formula; symmetry; system; functional; result
Al2TeSe4; #87; ε = -3% along [110], all other strain components zero; HSE06; calculated minimum direct band gap 2.601 eV
Cd3HgSe2Te2; P3m1; -; CAM-B3LYP; calculated minimum direct band gap 2.849 eV
MgY2ZrN4; #121; -; HSE06; "calculated minimum direct band gap 3.301 eV; harmonic mean of the directional hole effective masses 1.442 m₀; GH 40.48 GPa; VRH Young's modulus 109.2 GPa; elastic modulus C11 151.3 GPa; elastic modulus C12 102.6 GPa"
Mo3S4SeTe; Cm; at 2 GPa; r²SCAN+D3(BJ); calculated minimum direct band gap 1.403 eV
In2GaAl2Sb5; Imm2; -; HSE06; calculated minimum direct band gap 1.024 eV
MgZn3S2Se2; R3m; +0.5% uniaxial strain along [0001]; M06-HF; calculated minimum direct band gap 7.708 eV
Sr3Bi2; P-3m1; -; vdW-DF3-opt2; calculated minimum direct band gap 0.210 eV
Be2Hg4TeSe5; #8; -1.5% (001) biaxial strain; PBE0; calculated minimum direct band gap 1.713 eV